Computed values

Crystal	Space group	Case	Functional	Electronic density of states near the Fermi level (within about 0.2 eV) [states/eV per atom]
ZnMg(001)	C2/m	thickness t = 4.6 Å	DFT (PBE)	0.493
MoHfN₂(112̄0)	P6̄m2	thickness t = 4.4 Å	DFT (PBE)	0.651